Formula	Symmetry	Case	Theory	Remark	Result
hexagonal Co2PBr (11-20) surface	P-6m2, hexagonal	9.6 Å thick layer	DFT (PBEsol)	-	density of states within about 0.2 eV of the Fermi level 0.793 states/eV per atom
AuIn2	Fm-3m	-	DFT (PBE)	-	density of states within about 0.2 eV of the Fermi level 0.352 states/eV per atom; mean Fermi velocity 11.55 10⁵ m/s
Ta3Ge4Si2	C222	-	DFT-LDA	-	density of states within about 0.2 eV of the Fermi level 0.382 states/eV per atom
monoclinic Fe4Co	C2/c, monoclinic	-	revPBE	-	density of states within about 0.2 eV of the Fermi level 1.307 states/eV per atom
tetragonal Ta2Mo2CN	I-4m2, tetragonal	-	DFT (PBEsol)	-	density of states within about 0.2 eV of the Fermi level 0.453 states/eV per atom; shear modulus (Hill average) 158.8 GPa; Young's modulus (Hill average) 401.3 GPa; elastic constant C11 594.3 GPa; elastic constant C12 120.5 GPa; elastic constant C13 174.7 GPa
hcp Cd	P63/mmc, hexagonal	-	DFT (PBEsol)	doubtful	density of states within about 0.2 eV of the Fermi level 0.261 states/eV per atom; mean Fermi velocity 12.87 10⁵ m/s
monoclinic HfTaTe4	P2/m, monoclinic	ultrathin sheet, 1L	DFT-LDA	-	density of states within about 0.2 eV of the Fermi level 0.553 states/eV per atom
tetragonal PtNiAl2 (110) surface	P4/mmm, tetragonal	4.2 Å thick layer	DFT (PBEsol)	-	density of states within about 0.2 eV of the Fermi level 0.614 states/eV per atom
B20 MnSi (001) surface	-	4.5 Å thick layer	DFT (PBEsol)	-	density of states within about 0.2 eV of the Fermi level 0.636 states/eV per atom; spin polarisation near the Fermi level -22.79 %; largest spin moment on one atom 2.618 μB
body-centered cubic Ta (110) surface	-	14.1 Å thick layer	r2SCAN meta-GGA	-	density of states within about 0.2 eV of the Fermi level 1.242 states/eV per atom
rhombohedral RuNi (10-10) surface	R-3m, rhombohedral	5.3 Å thick layer	DFT (PBE)	-	density of states within about 0.2 eV of the Fermi level 2.002 states/eV per atom
Ni	-	(001)-cut slab, around 9 angstroms thick, outermost nickel swapped out for palladium	DFT (PBE)	-	density of states within about 0.2 eV of the Fermi level 1.493 states/eV per atom; spin polarisation near the Fermi level -65.78 %; largest spin moment on one atom 0.795 μB
MoPt2-type VNi2 (001) surface	-	7.5 Å thick layer	DFT (PBEsol)	-	density of states within about 0.2 eV of the Fermi level 1.421 states/eV per atom
tetragonal In2TeSe	P4/mmm, tetragonal	-	AM05	-	density of states within about 0.2 eV of the Fermi level 0.442 states/eV per atom; mean Fermi velocity 8.371 10⁵ m/s
cubic MnAu2Al	Fm-3m, cubic	-	DFT-LDA	-	density of states within about 0.2 eV of the Fermi level 0.406 states/eV per atom; mean Fermi velocity 7.825 10⁵ m/s; spin polarisation near the Fermi level -26.23 %; largest spin moment on one atom 3.720 μB
tetragonal CuAuSn (001) surface	I4/mmm, tetragonal	12.8 Å thick layer	DFT (PBEsol)	doubtful: the k-mesh, or the interpolation on it, may be too coarse	density of states within about 0.2 eV of the Fermi level 0.411 states/eV per atom
FeSi-type AuBe	-	-	DFT-LDA	-	density of states within about 0.2 eV of the Fermi level 0.272 states/eV per atom
orthorhombic CuTiGe (100) surface	Cmcm, orthorhombic	7.5 Å thick layer	DFT (PBEsol)	-	density of states within about 0.2 eV of the Fermi level 0.777 states/eV per atom
monoclinic NiAl3 (010) surface	C2/m, monoclinic	8.3 Å thick layer	DFT (PBE)	-	density of states within about 0.2 eV of the Fermi level 0.408 states/eV per atom
cubic CdO (001) surface	Fm-3m, cubic	4.7 Å thick layer	DFT-LDA	doubtful	density of states within about 0.2 eV of the Fermi level 0.075 states/eV per atom
hexagonal Ti3Pb (0001) surface	P63/mmc, hexagonal	7.1 Å thick layer	DFT (PBEsol)	-	density of states within about 0.2 eV of the Fermi level 2.021 states/eV per atom
fluorite-type Al2Cu	-	-	DFT (PBEsol)	-	density of states within about 0.2 eV of the Fermi level 0.280 states/eV per atom; mean Fermi velocity 11.39 10⁵ m/s
rhombohedral SnGe3	R3m, rhombohedral	-	r2SCAN+rVV10	-	density of states within about 0.2 eV of the Fermi level 0.036 states/eV per atom
Pt2Si	P-62m	(10-10) surface, 16.9 Å film	r2SCAN meta-GGA	-	density of states within about 0.2 eV of the Fermi level 0.217 states/eV per atom
IrCo2	Immm	(100) surface, 3.9 Å film	revPBE	doubtful	density of states within about 0.2 eV of the Fermi level 2.472 states/eV per atom
monoclinic HfVS4	P2/c, monoclinic	ultrathin sheet, 2-layer	DFT (PBE)	-	density of states within about 0.2 eV of the Fermi level 0.386 states/eV per atom; spin polarisation near the Fermi level 96.17 %; largest spin moment on one atom 1.277 μB
monoclinic TiWGa6 (010) surface	C2/m, monoclinic	5.7 Å thick layer	DFT (PBE)	-	density of states within about 0.2 eV of the Fermi level 0.584 states/eV per atom
FeCoNi	P2/m	(001) surface, 18.2 Å film	DFT (PBE)	-	density of states within about 0.2 eV of the Fermi level 0.897 states/eV per atom; spin polarisation near the Fermi level -66.21 %; largest spin moment on one atom 2.867 μB
Au	-	(111)-cut slab, around 7 angstroms thick, outermost gold swapped out for silver	RPBE	-	density of states within about 0.2 eV of the Fermi level 0.304 states/eV per atom
In	-	(100)-cut slab, around 8 angstroms thick, outermost indium swapped out for silver	DFT (PBE)	doubtful	density of states within about 0.2 eV of the Fermi level 0.494 states/eV per atom
trigonal SrGaAl2As (11-20) surface	P3m1, trigonal	6.4 Å thick layer	DFT-LDA	-	density of states within about 0.2 eV of the Fermi level 0.465 states/eV per atom
orthorhombic Ni3Fe (100) surface	Pmmn, orthorhombic	4.1 Å thick layer	DFT (PBE)	-	density of states within about 0.2 eV of the Fermi level 1.286 states/eV per atom; spin polarisation near the Fermi level -70.34 %; largest spin moment on one atom 2.929 μB